Simulation summary

MgAg2SnSe4 (I-42m), As substituting for Se, 5% As by PBEsol -> theoretical gap between filled and empty levels 0.000 eV
CaAl2As2 (R-3m, rhombohedral), neutral Ca vacancy defect (v_{Ca}), supercell size: 65 atoms by PBEsol -> theoretical gap between filled and empty levels 0.000 eV
LiNbO3-type lithium metatantalate, Ta-site Ag (Ag_{Ta}), 1 out of 14 by revM11 -> theoretical gap between filled and empty levels 8.003 eV
Cd2Hg2SSe3 (P3m1, trigonal), S-site Cl (Cl_{S}), 1 out of 4 by WC -> theoretical gap between filled and empty levels 0.000 eV
beta-gallium monoselenide, Ga-site Fe (Fe_{Ga}), 1 out of 16 by HSE06+D3(BJ) -> theoretical gap between filled and empty levels 0.634 eV, net spin moment of the cell 5 μB, largest spin moment on one atom 3.735 μB
AsTe2 (C2/m, monoclinic), Te-site Cl (Cl_{Te}) (3-fold site), 1 out of 24 by HSE06 (remark: doubtful: the cells may differ in a second way, such as a distortion that only some of them made, so their differences needn't come from the stated change) -> theoretical gap between filled and empty levels 0.000 eV
RuAl2 (I4/mmm, tetragonal), Al-site Pd (Pd_{Al}), x_Pd = 10% by HSE06 -> theoretical gap between filled and empty levels 0.000 eV
GaAl3Sb4 (P3m1), neutral Sb vacancy (site 1 of 4), 32-atom cell by vdW-DF2 (remark: doubtful: the moment doesn't fit the electron count, so bands are partly filled on this k-mesh) -> theoretical gap between filled and empty levels 0.000 eV
Pb3Sn3S4Se2 (P3m1, trigonal), neutral Pb vacancy defect (v_{Pb}) (site 1 of 3), supercell size: 36 atoms by WC (remark: doubtful: the cells may differ in a second way, such as a distortion that only some of them made, so their differences needn't come from the stated change) -> theoretical gap between filled and empty levels 0.000 eV
In5GaN6 (Cm, monoclinic), N-site O (O_{N}) (site 6 of 6), x_O = 8.33% by optB88-vdW -> theoretical gap between filled and empty levels 0.000 eV
Ca3NbN3 (Cmcm, orthorhombic), N-site C (C_{N}) (6-fold site), 1 out of 12 by AM05 -> theoretical gap between filled and empty levels 0.000 eV
TiPdSi (Pnma, orthorhombic), Pd-site In (In_{Pd}), 1 out of 16 by optPBE-vdW -> theoretical gap between filled and empty levels 0.000 eV
K2FeGeTe4 (I-42m), neutral K vacancy, 32-atom cell by r2SCAN -> theoretical gap between filled and empty levels 0.000 eV
In6PAs4Sb (P3m1, trigonal), neutral In vacancy defect (v_{In}) (site 5 of 6), supercell size: 36 atoms by r2SCAN (remark: doubtful: the moment doesn't fit the electron count, so bands are partly filled on this k-mesh) -> theoretical gap between filled and empty levels 0.000 eV
Bi3Te2S (P-3m1), Cr substituting for Bi (next to 3 Bi), 1 in 18 by rVV10 (remark: doubtful: the moment doesn't fit the electron count, so bands are partly filled on this k-mesh) -> theoretical gap between filled and empty levels 0.000 eV
K2FeO6I (Fm-3m), neutral He interstitial, 40-atom cell by PBEsol (remark: not the ground state; doubtful: the moment doesn't fit the electron count, so bands are partly filled on this k-mesh) -> theoretical gap between filled and empty levels 0.000 eV